Simulation summary

According to RPBE + harmonic transition-state theory on rescaled rev-vdW-DF2 geometries and vibrations, inward diffusion of O at the Mo/Si-terminated tetragonal MoSi2(110) surface (oxygen at 1.9 atoms per nm², moving from its lowest energy minimum at depths up to 2.15 Å to its lowest at depths of 2.15 to 4.3 Å) (remark: not checked against measurements; a host atom moved far off its site) has a base-10 logarithm of the rate constant in s⁻¹ at 200 °C of -13.0, a base-10 logarithm of the rate constant in s⁻¹ at 300 °C of -8.5 and a base-10 logarithm of the rate constant in s⁻¹ at 400 °C of -5.4.
At the r2SCAN+rVV10 + harmonic transition-state theory on rescaled rev-vdW-DF2 geometries and vibrations level, F out-diffusion at Sc-terminated ScSi(010) (axes c < a < b, 1.7 F atoms/nm², from its most stable site 2.15 to 4.3 Å deep to that up to 2.15 Å deep) (remark: not checked against measurements) shows a base-10 logarithm of the rate constant in s⁻¹ at 200 °C of -7.3, a base-10 logarithm of the rate constant in s⁻¹ at 300 °C of -3.8 and a base-10 logarithm of the rate constant in s⁻¹ at 400 °C of -1.3.
At the BEEF-vdW + harmonic transition-state theory on rescaled rev-vdW-DF2 geometries and vibrations level, inward diffusion of F at the Ni-terminated δ-Ni2Si(100) surface (axes b < a < c, the most weakly bound atom of an adsorbed layer of 9.6 F atoms/nm² (5 per cell), with the others left on the surface, from its most stable site on the surface to that up to 2.15 Å deep) (remark: not checked against measurements; the layer reconstructs the surface, and other reconstructions may be lower; metastable, as a structure with another adatom moved lies lower; the saddle leads to a state with another adatom moved) shows a base-10 logarithm of the rate constant in s⁻¹ at 200 °C of -15.5, a base-10 logarithm of the rate constant in s⁻¹ at 300 °C of -10.5 and a base-10 logarithm of the rate constant in s⁻¹ at 400 °C of -7.0.
According to transition-state theory on r2SCAN+rVV10, the reaction Al-O + CH3OH → Al-OCH3 + H-O of one molecule with one Al-O bond in amorphous-phase LaAlO3 (at one 1.78 Å bond picked for a low transition state and for a low product, with the attacked Al bonded to 4 O, and the leaving O to 3 Al and 1 La at angles of 91°, 92° and 175° to the bond) (remark: not checked against measurements; a learned potential made the glass; other bonds change too; the search is unsure in glasses with a metal; the attacked bond doesn't fully break; no tunnelling or back reaction) has a base-10 logarithm of the unimolecular rate constant in s⁻¹ for reaction of the pre-reactive complex at 400 °C of 10.6, a log10 of the reaction rate per bond in s⁻¹ at 400 °C, in equilibrium with the gas at 1 bar of -0.8, a base-10 logarithm of the unimolecular rate constant in s⁻¹ for reaction of the pre-reactive complex at 900 °C of 11.7 and a log10 of the reaction rate per bond in s⁻¹ at 900 °C, in equilibrium with the gas at 1 bar of 0.9.
According to transition-state theory on r2SCAN+rVV10, the reaction La-O + NH3 → La-NH2 + H-O of one molecule with one La-O bond in amorphous-phase La2Si2O7 (one bond chosen for a low-lying TS, d(La–O) = 2.36 Å, ∠La–O–La = 109° and 110° from this bond, 7 O on the attacked La, 3 La on the leaving O) (remark: not checked against measurements; a learned potential made the glass; other bonds change too; may be several orders of magnitude too high; the search is unsure in glasses with a metal; the attacked bond doesn't fully break; no tunnelling or back reaction) has a base-10 logarithm of the unimolecular rate constant in s⁻¹ for reaction of the pre-reactive complex at 25 °C of 10.9 and a log10 of the reaction rate per bond in s⁻¹ at 25 °C, in equilibrium with the gas at 1 bar of 1.4.
At the transition-state theory on r2SCAN+rVV10 level, the reaction Al-O + H2 → Al-H + H-O of one molecule with one Al-O bond in amorphous-phase Al3O3N (for one typical Al–O bond of length 1.79 Å, Al bound to 2 O and 2 N, departing O bound to 3 Al, Al–O–Al angles of 119° and 139° to this bond) (remark: not checked against measurements; a learned potential made the glass; other bonds change too; may be several orders of magnitude too high; the search is unsure in glasses with a metal; includes the molecule's move from another atom, where it may react more easily; rough, as the saddle's unstable mode wasn't resolved; the attacked bond doesn't fully break; no tunnelling or back reaction) shows a base-10 logarithm of the unimolecular rate constant in s⁻¹ for reaction of the pre-reactive complex at 25 °C of -14.4.
According to rev-vdW-DF2 + harmonic transition-state theory, fluorine outdiffusion at the copper (100) surface (the most weakly bound atom of an adsorbed layer of 5.1 F atoms/nm² (3 per cell), with the others left on the surface, from its most stable site 2.15 to 4.3 Å deep to that on the surface) (remark: not checked against measurements; metastable, as a structure with another adatom moved lies lower; a lower route may have been missed; a lower minimum on the inner side makes the barrier from there higher; the saddle leads to a state with another adatom moved) has a base-10 logarithm of the rate constant in s⁻¹ at 200 °C of 10.3, a base-10 logarithm of the rate constant in s⁻¹ at 300 °C of 10.7 and a base-10 logarithm of the rate constant in s⁻¹ at 400 °C of 11.0.
At the RPBE + harmonic transition-state theory on rescaled rev-vdW-DF2 geometries and vibrations level, inward diffusion of H at the Si/Ti-terminated C54-TiSi2(131) surface (axes a < b < c, the most weakly bound atom of an adsorbed layer of 9.5 H atoms/nm² (7 per cell), with the others left on the surface, from its most stable site on the surface to that up to 2.15 Å deep, no tunneling) (remark: not checked against measurements) shows a base-10 logarithm of the rate constant in s⁻¹ at 200 °C of 3.3, a base-10 logarithm of the rate constant in s⁻¹ at 300 °C of 5.0 and a base-10 logarithm of the rate constant in s⁻¹ at 400 °C of 6.3.
At the BEEF-vdW + harmonic transition-state theory on rescaled rev-vdW-DF2 geometries and vibrations level, N diffusion into the Si/Ti-terminated Ti5Si3(0001) surface (4.2 N/nm² adlayer (2/cell), weakest-bound atom, subsurface ≤ 2.15 Å deep → 2.15–4.3 Å deep, most stable site of each range, rest on the surface) (remark: not checked against measurements) shows a base-10 logarithm of the rate constant in s⁻¹ at 200 °C of -14.8, a base-10 logarithm of the rate constant in s⁻¹ at 300 °C of -10.0 and a base-10 logarithm of the rate constant in s⁻¹ at 400 °C of -6.6.
According to transition-state theory on r2SCAN+rVV10, the reaction W-O + HCl → W-Cl + H-O of one molecule with one W-O bond in amorphous-phase WO3 (one typical bond, r = 1.81 Å, θ(W–O–W) = 124°, nearest neighbors of attacked W: 4 O, of leaving O: 2 W) (remark: not checked against measurements; a learned potential made the glass; its cells are open ones, with large voids; may be several orders of magnitude too high; the search is unsure in glasses with a metal; the attacked bond doesn't fully break; no tunnelling or back reaction) has a base-10 logarithm of the unimolecular rate constant in s⁻¹ for reaction of the pre-reactive complex at 25 °C of -4.7 and a log10 of the reaction rate per bond in s⁻¹ at 25 °C, in equilibrium with the gas at 1 bar of -4.7.
According to r2SCAN+rVV10 + harmonic transition-state theory on rescaled rev-vdW-DF2 geometries and vibrations, inward diffusion of O at the Rh(111) surface (the most weakly bound atom of an adsorbed layer of 14.2 O atoms/nm² (8 per cell), with the others left on the surface, from its most stable site up to 2.15 Å deep to that 2.15 to 4.3 Å deep) (remark: not checked against measurements; the slab may have a lower magnetic state) has a base-10 logarithm of the rate constant in s⁻¹ at 200 °C of -5.6, a base-10 logarithm of the rate constant in s⁻¹ at 300 °C of -2.3 and a base-10 logarithm of the rate constant in s⁻¹ at 400 °C of 0.0.
According to RPBE + harmonic transition-state theory on rescaled rev-vdW-DF2 geometries and vibrations, O migration toward the Al/Ru-terminated (110) face of RuAl from just beneath it (subsurface (up to 2.15 Å deep) → surface, most stable site of each, for the weakest-bound O at 5.3 atoms/nm² (4/cell), others still adsorbed) (remark: not checked against measurements) has a base-10 logarithm of the rate constant in s⁻¹ at 200 °C of 13.0, a base-10 logarithm of the rate constant in s⁻¹ at 300 °C of 13.1 and a base-10 logarithm of the rate constant in s⁻¹ at 400 °C of 13.1.
According to transition-state theory on r2SCAN+rVV10, the reaction Hf-O + H2 → Hf-H + H-O of one molecule with one Hf-O bond in amorphous-phase La2Hf2O7 (at one 2.15 Å bond picked for a low transition state and for a low product, with the attacked Hf bonded to 6 O, and the leaving O to 2 Hf and 2 La at angles of 90°, 123° and 126° to the bond) (remark: not checked against measurements; a learned potential made the glass; other bonds change too; may be several orders of magnitude too high; the search is unsure in glasses with a metal; no tunnelling or back reaction) has a base-10 logarithm of the unimolecular rate constant in s⁻¹ for reaction of the pre-reactive complex at 25 °C of 11.9.
According to transition-state theory on r2SCAN+rVV10, the reaction Si-C + CH3OH → Si-OCH3 + H-C of one molecule with one Si-C bond in hydrogen-free a-SiOC containing 9 at.% carbon (Si42C10O64 cell) (site: 1.97 Å Si–C bond selected for low product energy, Si coordinated by 3 O and 1 C, leaving C by 4 Si, angles to the bond 100°, 110° and 111°) (remark: not checked against measurements; the glass is a bond-switching model; other bonds change too; may be several orders of magnitude too high; the highest of 3 saddles; the H passes by way of another atom; a higher saddle may lie on the way; no tunnelling or back reaction) has a base-10 logarithm of the unimolecular rate constant in s⁻¹ for reaction of the pre-reactive complex at 25 °C of -13.5 and a log10 of the reaction rate per bond in s⁻¹ at 25 °C, in equilibrium with the gas at 1 bar of -13.6.
At the BEEF-vdW + harmonic transition-state theory on rescaled rev-vdW-DF2 geometries and vibrations level, N diffusion toward the bulk at the Al-terminated Al3Ta(110) surface (weakest-bound atom of a 4.3 atoms/nm² N adlayer (3 per supercell), from its preferred adsorption site to its preferred subsurface site in the top 2.15 Å, others still adsorbed) (remark: not checked against measurements) shows a base-10 logarithm of the rate constant in s⁻¹ at 200 °C of 1.0, a base-10 logarithm of the rate constant in s⁻¹ at 300 °C of 3.1 and a base-10 logarithm of the rate constant in s⁻¹ at 400 °C of 4.6.
At the transition-state theory on r2SCAN+rVV10 level, the reaction Zn-O + H2 → Zn-H + H-O of one molecule with one Zn-O bond in amorphous-phase ZnSnO3 (single site picked for low TS energy, d(Zn–O) = 2 Å, attacked Zn coordination 4 O, leaving O coordination 1 Zn + 2 Sn, angles to the bond at that O = 102°, 117°) (remark: not checked against measurements; a learned potential made the glass; other bonds change too; may be several orders of magnitude too high; the search is unsure in glasses with a metal; reducing the cations instead may be far more favourable; no tunnelling or back reaction) shows a base-10 logarithm of the unimolecular rate constant in s⁻¹ for reaction of the pre-reactive complex at 25 °C of 9.5 and a log10 of the reaction rate per bond in s⁻¹ at 25 °C, in equilibrium with the gas at 1 bar of -7.9.
At the RPBE + harmonic transition-state theory on rescaled rev-vdW-DF2 geometries and vibrations level, outward diffusive transport of hydrogen at the stepped (211)-oriented Ir surface (H adlayer of 15.1 atoms nm⁻² (11 per cell), least tightly bound atom moving from its most stable site in the top 2.15 Å back to the most stable site on the surface, others staying on the surface, no tunneling) (remark: not checked against measurements; a lower route may have been missed; almost no barrier, so only a formal rate) shows a base-10 logarithm of the rate constant in s⁻¹ at 200 °C of 12.6, a base-10 logarithm of the rate constant in s⁻¹ at 300 °C of 12.7 and a base-10 logarithm of the rate constant in s⁻¹ at 400 °C of 12.8.
At the transition-state theory on r2SCAN+rVV10 level, the reaction Zn-O + NH3 → Zn-NH2 + H-O of one molecule with one Zn-O bond in amorphous-phase InGaZnO4 (at one 1.97 Å bond picked for a low transition state, with the attacked Zn bonded to 5 O, and the leaving O to 2 Zn, 1 Ga and 1 In at angles of 91°, 104° and 148° to the bond) (remark: not checked against measurements; a learned potential made the glass; other bonds change too; the search is unsure in glasses with a metal; includes the molecule's move from another atom, where it may react more easily; the attacked bond doesn't fully break; a higher saddle may lie on the way; no tunnelling or back reaction) shows a base-10 logarithm of the unimolecular rate constant in s⁻¹ for reaction of the pre-reactive complex at 400 °C of 8.8 and a base-10 logarithm of the unimolecular rate constant in s⁻¹ for reaction of the pre-reactive complex at 900 °C of 10.8.
According to transition-state theory on r2SCAN+rVV10, the reaction Si-O + CH3OH → Si-OCH3 + H-O of one molecule with one Si-O bond in amorphous-phase Si2N2O (site selected as typical, Si–O distance 1.61 Å, first shell of 3 O and 1 N for the attacked Si and 2 Si for the leaving O, Si–O–Si = 114°) (remark: not checked against measurements; a learned potential made the glass; may be several orders of magnitude too high; the attacked bond doesn't fully break; no tunnelling or back reaction) has a base-10 logarithm of the unimolecular rate constant in s⁻¹ for reaction of the pre-reactive complex at 25 °C of -21.0 and a log10 of the reaction rate per bond in s⁻¹ at 25 °C, in equilibrium with the gas at 1 bar of -58.6.
According to RPBE + harmonic transition-state theory on rescaled rev-vdW-DF2 geometries and vibrations, H diffusion toward the bulk at the Si-terminated Mo3Si(110) surface (adsorbed hydrogen at 10.3 atoms/nm² (7 per cell), the least strongly bound atom entering from its preferred surface site to the preferred site 0–2.15 Å deep, co-adsorbates left on the surface, classical over-barrier hopping without tunneling) (remark: not checked against measurements; a lower route may have been missed) has a base-10 logarithm of the rate constant in s⁻¹ at 200 °C of 1.7, a base-10 logarithm of the rate constant in s⁻¹ at 300 °C of 3.7 and a base-10 logarithm of the rate constant in s⁻¹ at 400 °C of 5.1.
At the transition-state theory on r2SCAN+rVV10 level, the reaction Si-O + HCl → Si-Cl + H-O of one molecule with one Si-O bond in amorphous SiO2 of ordinary density, built by bond switching (at one 1.63 Å bond picked for a low product, with the attacked Si bonded to 4 O, and the leaving O to 2 Si at an angle of 130° to the bond) (remark: not checked against measurements; the glass is a bond-switching model; may be several orders of magnitude too high; rough, as the saddle's unstable mode wasn't resolved; no tunnelling or back reaction) shows a base-10 logarithm of the unimolecular rate constant in s⁻¹ for reaction of the pre-reactive complex at 25 °C of -6.6 and a log10 of the reaction rate per bond in s⁻¹ at 25 °C, in equilibrium with the gas at 1 bar of -8.7.
At the RPBE + harmonic transition-state theory on rescaled rev-vdW-DF2 geometries and vibrations level, F out-diffusion at Si-terminated ZrSi2(021) (axes c < a < b, 1.6 F atoms/nm², from its most stable site 2.58 to 5.16 Å deep to that up to 2.58 Å deep) (remark: not checked against measurements; the saddle leads to a state with a displaced host atom) shows a base-10 logarithm of the rate constant in s⁻¹ at 200 °C of 9.7, a base-10 logarithm of the rate constant in s⁻¹ at 300 °C of 10.3 and a base-10 logarithm of the rate constant in s⁻¹ at 400 °C of 10.7.
According to transition-state theory on r2SCAN+rVV10, the reaction Ge-O + HCl → Ge-Cl + H-O of one molecule with one Ge-O bond in amorphous GeO2 (at one 1.75 Å bond picked for a low transition state, with the attacked Ge bonded to 4 O, and the leaving O to 2 Ge at an angle of 119° to the bond) (remark: not checked against measurements; a learned potential made the glass; other bonds change too; may be several orders of magnitude too high; the highest of 3 saddles; rough, as the saddle's unstable mode wasn't resolved; a higher saddle may lie on the way; no tunnelling or back reaction) has a base-10 logarithm of the unimolecular rate constant in s⁻¹ for reaction of the pre-reactive complex at 25 °C of 4.8 and a log10 of the reaction rate per bond in s⁻¹ at 25 °C, in equilibrium with the gas at 1 bar of 4.8.
At the r2SCAN+rVV10 + harmonic transition-state theory on rescaled rev-vdW-DF2 geometries and vibrations level, inward diffusion of S at the Ru(0001) surface (1.7 S atoms/nm², from its most stable site on the surface to that 2.15 to 4.3 Å deep) (remark: not checked against measurements; the saddle leads to a state with a displaced host atom) shows a base-10 logarithm of the rate constant in s⁻¹ at 200 °C of -63.1, a base-10 logarithm of the rate constant in s⁻¹ at 300 °C of -49.9 and a base-10 logarithm of the rate constant in s⁻¹ at 400 °C of -40.6.